DFT results

At the r2SCAN meta-GGA level, triclinic RaFe4S7 (radium iron sulfide) (P1, #1) shows a volume of 22.6 Å^3/atom.
At the r2SCAN meta-GGA level, hexagonal LaPd3B2 (lanthanum palladium boride) (P6/mmm, #191) shows a calculated density of 9.16 g cm⁻³, an E_compound − E_competing phases of 303 meV atom⁻¹, a cohesive energy (E_coh) of 5.14 eV atom⁻¹ and a N(EF) of 0.71 per eV per atom.
According to r2SCAN+D4, tetragonal germanium diselenide (GeSe2) (P42/nmc, #137) has a net spin moment of 0.00 μB/atom.
According to r2SCAN+rVV10, CsLuSnS4 (P21/m) has a volume of 29.8 Å^3/atom.